Simulation summary

Formula & System & Theory & Remark & Result \\
\hline
amorphous Ga-Zn-O with Ga:Zn = 1:5 & Zn atom (neighbours O at 1.93, 1.95, 1.96 and 2.00 Å; nearest metal Ga at 2.96 Å; 2.84 Å from the defect) at an O vacancy (charge +1; the missing O was bonded to 1 Ga and 2 Zn; nearest metals Ga at 1.8 Å, Zn at 1.9 Å, Zn at 2.6 Å, Zn at 2.8 Å and Zn at 2.9 Å) & LAK on r2SCAN geometries & a learned potential made the glass; this form is never the stable one in HSE06 & N$_{s}$↑ − N$_{s}$↓ in the atom's PAW sphere -0.002 electrons; p component of the local spin magnetization in the PAW sphere -0.003 electrons; atomic d spin population ρ$_{d}$ within the PAW radius 0.002 electrons \\
anatase TiO$_{2}$:La,P (1 La and 1 P at Ti sites, 8-formula-unit cell) & relaxed to zero stress, lowest-energy configuration sampled, SG P1 & r2SCAN+rVV10 & not checked against measurements; the anatase cell is probably only metastable; the anatase cell is partly reconstructed & largest oxygen shift from the ideal position 1.26 Å \\
gas-phase reaction ScPh3 → ScPh2 + Ph & - & a collision-limit estimate on r2SCAN-D4//PBE0-D3(BJ) & not checked against measurements & upper-bound log10 k(p→∞) at 200 °C, with k in s⁻¹ -15.8; upper-bound log10 k(p→∞) at 300 °C, with k in s⁻¹ -9.6; upper-bound log10 k(p→∞) at 400 °C, with k in s⁻¹ -5.1 \\
reaction Ti(C6H6)2(g) + 1/2 [AlCl3]2(g) + 3/2 H2(g) → TiAl(s) + 2 C6H6(g) + 3 HCl(g) & - & ωB97M-V with measured sublimation enthalpies and rev-vdW-DF2's formation energy of the solid & this method missed its lab check & reaction enthalpy ΔH at T = 298 K 2.18 eV \\